Q: What does r2SCAN give for near-interface O vacancy in Al₂SiO₅/GaN(0001) (0.8 Å into the amorphous Al2SiO5 from interface 1, the Ga face, (0001), of GaN against Al2SiO5, total charge 0, reaction: the O vacancy + H2 → 2 H on its cations) (remark: one path at one site in one model; the reactants have a lower arrangement; not checked against measurements)?
A: The formation energy of the initial state from the neutral site and gas-phase H₂ is 0.93 eV.

Q: What does HISS give for a regular arsenic-arsenic bond near the interface of Al₂O₃ with the arsenic-terminated (001) face of In₀.₅Ga₀.₅As (1.2 Å into the In0.5Ga0.5As from interface 1, the upper As-terminated (001) face of In0.5Ga0.5As against Al2O3, total charge 0, reaction: among the atoms of As-As + HCl, a step that breaks As-As and As-H and forms As-As and As-H) (remark: one path at one site in one model; not checked against measurements)?
A: The energy change of the reaction (products minus reactants) is -0.82 eV.

Q: What does r²SCAN+rVV10//rev-vdW-DF2 give for Ru(C2H5)Cp(CO)2 adsorbed on Ru(10-15) precovered with 4.1 C2H5 per nm² (cell cross-section 1.69 nm^2) (remark: the same calculation in rev-vdW-DF2 missed its lab check on clean surfaces; it binds differently on the clean surface)?
A: The coverage-induced change in adsorption energy from the clean surface (positive if weaker) is 1.52 eV.

Task: estimate the LDA on r²SCAN+rVV10 geometries result for a free-standing (001) film of 2 cation layers cut from monoclinic (P21/c) Hf0.5Zr0.5O2 (Hf and Zr in alternate planes, with 2 × (O replaced by 2 F) on each face per 27 Å² cell) (remark: not checked against measurements; the bare film is only metastable).
Answer: total-energy change per oxygen atom of the bare film replaced by 2 F, with uptake of HF and release of H₂O (exothermic if negative) -2.584 eV